Simulation summary

At the hybrid DFT (HSE06) level, hexagonal Ta3NbC2N2(11-20) (P-6m2, hexagonal) (7.4 Å film) (remark: doubtful: it includes the strain energy of another functional's geometry) shows a surface energy of 2.94 J/m².

At the DFT (PBEsol) level, tetragonal intermetallic Pt2Pd(110) (I4/mmm, tetragonal) (9.8 Å film) shows a surface energy of 2.15 J/m².

According to DFT (PBEsol), rhombohedral Hf3ZrC2N2(11-20) (R3m, rhombohedral) (4.8 Å film) has a surface energy of 3.57 J/m².

At the hybrid DFT (HSE06) level, tetragonal intermetallic MgSc3In2(110) (P4/mmm, tetragonal) (7.5 Å film) (remark: doubtful: it includes the strain energy of another functional's geometry) shows a surface energy of 1.14 J/m².